Calculated properties

When the etch step (*Ge)(*Si)(*SiF)SiF + HF(g) → (*Ge)(*Si)SiF2 + *SiHF (HF breaking the Si-Si dimer bond; Ge in place of one of the site's Si neighbours) on Si(100)(2×1)-F, one F atop each dimer atom (surface area of 1.18 nm² per cell) is calculated with ωB97M-V//r2SCAN+rVV10 (remark: not checked against measurements), the adsorption energy of the reactant in the initial state, negative when bound is -0.41 eV and the energy of reaction, separated reactants to product is -1.74 eV.
We ran r2SCAN ΔSCF on r2SCAN+rVV10 geometries on a C atom (in C3H9Si; bonded to 3 H and Si; one of 3 alike) of reacted SiMe3(OMe) (split into C3H9Si (on O) and CH3O (on Mo)) on (110) surface of molybdenum with a 2×1 superstructure of oxygen in threefold hollows at half-monolayer coverage (areal coverage of 0.89 per square nanometer) (remark: not checked against measurements; other products may be lower) and found that its core-level C 1s binding-energy shift (relative to C bonded to 3 H and Si in gaseous SiMe3(OMe), after adding the adsorbate-free surface's work function) is -0.53 eV, its initial-state part of the C 1s shift (relative to C bonded to 3 H and Si in gaseous SiMe3(OMe), after adding the adsorbate-free surface's work function) is 1.27 eV and its final-state (screening) part of the C 1s shift (relative to C bonded to 3 H and Si in gaseous SiMe3(OMe), after adding the adsorbate-free surface's work function) is -1.80 eV.
When the reaction [C4H9S]* + Ru(EtCp)(dmpd) → dmpd* + [C4H9S]Ru(EtCp) (Ru(EtCp)(dmpd) = (2,4-dimethylpentadienyl)(ethylcyclopentadienyl)ruthenium) at a full inhibitor layer of butanethiol (bound by BuSH → C4H9S* + ½ H2; 5.6 per nm²) on bare TiN(100) slab (A = 1.78 nm² per cell) is calculated with optB88-vdW//r2SCAN+rVV10 (remark: not checked against measurements; from a constrained structure, not a true saddle; the reference layer relaxed to a lower form), the ΔETS (vs. separated reactants) is 7.95 eV and the activation energy from the adsorbed state is 8.57 eV.
When the reaction Ir(CH2CHCH2)* → Ir(CH2CHCH)* + H* on Ir(111) is calculated with r2SCAN+rVV10//rev-vdW-DF2 (remark: this method puts whole depositions too far uphill), the ΔE_rxn (species adsorbed separately) is 0.20 eV.
We ran r2SCAN+rVV10 on the removal of one surface atom as ZnF2(g) on fluorinated (0001) surface of wurtzite ZnO (initial bridging F coverage 5.6 nm⁻²) at an adsorbed HF coverage of 5.5 nm⁻² (surface area of 1.08 nm² per cell) (remark: not checked against measurements; a rebuilt layer, which a real surface needn't reach; an upper bound; the polar slab has an unscreened field) and found that its E_removal (easiest site found, any ligands from the surface) is 4.77 eV.
We ran r2SCAN on HSE06 geometries on interstitial O next to interstitial O in beta-Ga2O3 (space group C2/m) (charge -1, spin 1/2, about Ci symmetry, nucleus: Ga with 5 O at 1.84 to 1.98 Å, 1.97 Å from the atom with the most spin, mean of 2 alike) (remark: this charge is never the stable one; the isotropic part lacks core polarization; in a test radical the isotropic part was over 25% off the all-electron value) and found that its isotropic hf interaction constant a of ⁶⁹Ga is -41.3 MHz and its ⁶⁹Ga anisotropic hyperfine parameter b (A∥ = a + 2b) is -0.80 MHz.
We ran hybrid DFT (HSE06) on interstitial Fe in wurtzite GaN (space group P63mc) (charge +1, spin 3/2, about C3v symmetry, nucleus: Ga with 4 N at 1.86 to 2.09 Å and 1 Fe at 2.29 Å, 2.29 Å from the atom with the most spin, mean of 3 alike) (remark: the isotropic part lacks core polarization) and found that its isotropic hf interaction constant a of ⁶⁹Ga is -35.2 MHz and its ⁶⁹Ga anisotropic hyperfine parameter b (A∥ = a + 2b) is 0.53 MHz.
When gaseous SnH3(iPr)⁻ (doublet, anion of: trihydrido(isopropyl)tin) is calculated with ωB97X-D3(BJ) (remark: the ion is at best metastable), the maximum integrated Hirshfeld spin density on one terminal H atom directly bound to the central Sn is 0.22 and the Hirshfeld spin population on the isopropyl ligand is 0.04.
When Sn on Ti's site in tetragonal PbTiO3 (space group P4mm) is calculated with DFT (r2SCAN), the nearest-neighbour Sn–O distance, charge state 0 is 1.97 Å and the magnitude of the Sn displacement from its lattice site for defect charge 0 is 0.05 Å.
We ran PBEsol on r2SCAN geometries on Cd on Ta's site at the top of the slip by 1/2[1-11] on (110) in Ta (space group Im-3m) (remark: not checked against measurements) and found that its segregation energy at the site closest to the fault plane (negative = bound) is 0.025 eV.
We ran harmonic transition-state theory on r2SCAN+rVV10//rev-vdW-DF2 on the reaction SiN(CH3)2* + H* → HN(CH3)2* + Si* on Si-terminated MnP-type RhSi(011) (axes b < a < c) (remark: the same calculation in rev-vdW-DF2 missed its lab check on barriers; only an estimate, as no saddle converged) and found that its lg(kf/s⁻¹) at 200 °C, site-normalised, unit coverages is 5.3, its lg(kf/s⁻¹) at 300 °C, site-normalised, unit coverages is 6.7, its lg(kf/s⁻¹) at 400 °C, site-normalised, unit coverages is 7.7 and its 300 °C reverse rate constant per site at unit coverages, log10(k/s⁻¹) is 4.2.
When H at the Σ9 (221)[11̄0] symmetric tilt boundary in face-centred cubic Cu (solute in interstitial positions, 5.21 per nm² of boundary area) is calculated with DFT (r2SCAN), the d_min(H-Cu) is 1.79 Å, the Q_Bader of solute H is -0.27 e and the Δδn (normal expansion, relative to clean GB) is 0.08 Å.
When one indium atom on an unsupported, defect-free monolayer of 1T-HfS₂ (adatom at its binding site) is calculated with r2SCAN+rVV10 (remark: the spin state depends on the k-mesh), the Hirshfeld moment on In is 0.00 μB and the total magnetization is 1 μB.
We ran LC-ωPBE-D3(BJ)/SMD//B3LYP-D4 on wet-chemical oxidation by aqueous HO₂⁻ of the Si-H bond in SiH₂F-H (microsolvated by 3 additional H2O, c(etchant) = 1 mol/L, oxidation in multiple steps) (remark: this method missed its lab check; the change with temperature is unreliable) and found that its log10 of the Eyring rate constant per bond (s⁻¹) at 80 °C and 1 M etchant is -0.9.
When solid Hf(mmp)2(OtBu)2 (molecular crystal, space group P212121, 4 formula units per primitive cell, an ordered model of a disordered crystal) is calculated with rev-vdW-DF2 (remark: this method missed its lab check on differences between like compounds; this functional's sublimation energies depend on the pseudopotentials), the electronic energy change on sublimation (no vibrational terms) is 130.7 kJ mol⁻¹, the sublimation enthalpy at 298 K, estimated as the static lattice energy magnitude minus 2RT is 125.7 kJ mol⁻¹, the static sublimation energy without molecular relaxation is 141.0 kJ mol⁻¹ and the energy change upon gas-phase geometry optimization of a molecule extracted from the crystal is -10.3 kJ mol⁻¹.
When the reaction MoO2Cl2 → MoOCl2* + O* at a full inhibitor layer of acetic acid (bound by AcOH → C2H3O2* + ½ H2; 7.6 per nm²) on clean ruthenium (0001) surface (at a gas pressure of 10 Pa, in a 1.57 nm² simulation cell) is calculated with transition-state theory on rev-vdW-DF2//r2SCAN+rVV10 (remark: not checked against measurements; the adsorbed precursor is ionized, so this holds only at about one per cell; the inhibitors move aside, over an unknown barrier; the product can fall back, so it assumes a further step that takes 1 s; with estimated vibrations), the log10 of the net turnover frequency in s⁻¹ at 250 °C, neglecting competing reactions is -29.4, the log10 of the net turnover frequency in s⁻¹ at 400 °C, neglecting competing reactions is -25.9 and the log10 of the net turnover frequency in s⁻¹ at 550 °C, neglecting competing reactions is -23.6.
We ran DD-PBE0 on O_i defect in amorphous In-Ga-Zn oxide, cation ratio In:Ga:Zn = 1:4:1 (at a site where it rests at charge 0 as a peroxide ion, with O bonded to Ga at 2.06 Å, In at 2.26 Å, Zn at 2.29 Å, and O bonded to Ga at 1.97 Å, In at 2.17 Å, Fermi level at the conduction band minimum, against ½O2) (remark: a learned potential made the glass; not checked against measurements, and a related check on crystals missed; one site in one model) and found that its formation energy of the defect in the 0 charge state is 1.17 eV and its formation energy of the defect in the -2 charge state is -2.10 eV.
When Nb in place of one Si atom 2.5 Å below the Ni/Si-terminated NiSi(111) surface (axes b < a < c) is calculated with rev-vdW-DF2 (remark: this method missed its lab check on pure metals; a whole plane shifted sideways, so it may depend on the slab's size), the Nb_Si defect formation energy with chemical potentials from solid Nb and solid Si is 1.29 eV and the segregation energy relative to the equivalent site 4.9 Å below the surface (negative if this site is favored) is -0.38 eV.
We ran r2SCAN+rVV10//rev-vdW-DF2 on the reaction CH3NCH* → CH3N* + CH* on Si-terminated Mo3Si(110) (remark: the same calculation in rev-vdW-DF2 missed its lab check) and found that its activation energy from the adsorbed reactant is 0.96 eV.
When a freestanding Hf₀.₅Zr₀.₅O₂ membrane with (1̄11) faces and 5 cation layers, derived from the monoclinic P21/c polymorph (alternating Hf/Zr layers, coverage of 1 HF per 44 Å² surface cell on each side) is calculated with r2SCAN+rVV10 (remark: not checked against measurements; sensitive to the arrangement of H), the mean bond length of F bound to 1 cation (at the face with the higher vacuum level) is 2.03 Å, the mean Bader charge of F bound to 1 cation (at the face with the higher vacuum level) is -0.78 e, the mean d(M–O_3c) on the higher-E_vac face is 2.13 Å, the average Bader charge of 3-fold cation-coordinated oxygen at the higher-vacuum-level surface is -1.32 e, the mean d(M–O_4c) on the higher-E_vac face is 2.18 Å and the average Bader charge of 4-fold cation-coordinated oxygen at the higher-vacuum-level surface is -1.35 e.
When cod adsorbed on Al-terminated θ-CuAl2(001) (cod: 1,5-cyclooctadiene) is calculated with rev-vdW-DF2, the minimum adsorbate–surface C–Al distance is 2.03 Å and the longest C–C bond in the adsorbed species is 1.55 Å.
We ran DFT (r2SCAN) on an In atom (bonded to 6 O; 2.57 Å from the defect) at an O vacancy holding two H (charge +2; as one H on metal and a hydroxyl; the missing O was bonded to 3 In; nearest metals In at 1.8 Å, In at 2.2 Å, In at 2.3 Å, In at 3.7 Å and In at 3.7 Å) in amorphous In-Ga mixed oxide with a molar In-to-Ga ratio of 3:1 (remark: such values missed their lab check, which had only other elements; a learned potential made the glass) and found that its ¹¹⁵In nuclear quadrupole coupling constant (C_Q) is 195 MHz and its asymmetry parameter of the nuclear quadrupole interaction is 0.34.
When an O atom (bonded to 2 In and 2 Zn; 3.36 Å from the defect) at an O vacancy holding two H (charge +2; as one H on metal and a hydroxyl; the missing O was bonded to 2 In, 1 Ga and 1 Zn; nearest metals Ga at 1.9 Å, Zn at 2.1 Å, In at 2.3 Å, In at 2.5 Å and Zn at 3.3 Å) in amorphous InGaZnO4 (cooled at 3 K/ps) is calculated with DFT (r2SCAN) (remark: not checked against measurements; a learned potential made the glass; without the cell's charged background, about 0.2 eV higher per unit of positive charge; with the core hole its sign may differ), the initial-state O 1s core-level shift (CLS) from the mean O binding energy in the defect-free film is 0.10 eV and the O 1s binding energy shift in the initial-state approximation, relative to the same atom without the defect is 0.15 eV.
When Pca2₁ ZrO₂ with Y on 6.25% and Nb on 6.25% of the cation sites (0 GPa, Zr₂₈Y₂Nb₂O₆₄ quasirandom supercell, single configuration) is calculated with hybrid DFT (HSE06), the ⟨ε^S⟩, static relative permittivity is 26.0, the low-frequency dielectric constant along [100], the long axis, at constant strain is 21.6, the static dielectric constant along b at fixed strain is 28.2 and the low-frequency dielectric constant along [001], the polar axis, at constant strain is 28.1.